Computed values

According to RPBE, the (001) surface plane of LiNiPt2O6 in No. 12 (remark: relaxed again to a volume 11% larger than its try's) has a RPBE-calculated oxygen adsorption energy ΔE_O* of 3.465 eV, a ΔE_ads(OOH) at the RPBE level of 4.03 eV and a RPBE ΔΔE_ads (O − OOH) of -0.56 eV.
According to r²SCAN, V4S9Br4 in No. 129 has an elongation of the equilibrium crystal shape of 1 and an area fraction of the dominant facet family in the Wulff shape of 79 %.
At the HSE level, Pb16AuZr12Ti3O48 in No. 1 shows a theoretical Eg of 1.87 eV.
At the r2SCAN+rVV10 level, Ag2ZnSiTeSe3 in Cm shows a mean atomic volume of 25.0 A^3/atom.
At the r2SCAN+rVV10 level, PrIr2Zn4 in No. 136 shows a rigidity modulus of 25 GPa and an E of 71 GPa.
At the r²SCAN level, Y6Bi17FeO36 in No. 1 (remark: the magnetic order is undecided) shows a magnetic moment of 0.08 Bohr magnetons per atom.
According to r2SCAN+rVV10, the (110) surface plane of Cd2Nb2O7 (cadmium pyroniobate) in No. 227 (remark: a learned potential puts a cut that couldn't be used 0.19 J/m² lower; the crystal distorts in a learned potential) has an electron affinity (semilocal DFT) of 5.15 eV and an ionization potential (semilocal DFT) of 7.69 eV.
At the r²SCAN level, the (112) surface of Y2Ir2Al in Immm shows an electron work function of 3.58 eV.
According to r²SCAN, Zr15RuSi16 in C2 has a magnetic moment of 0.00 Bohr magnetons per atom.
According to r²SCAN, the (100) surface plane of Ba2Ti6O13 in No. 12 has a fluorine adsorption energy calculated with the r²SCAN functional of -3.224 eV.
At the r²SCAN level, Ca6SiO8 in No. 225 shows a K0 of 121 GPa.
According to HSE06+D3, HfSe2IBr in C2 has a theoretical Eg of 1.93 eV.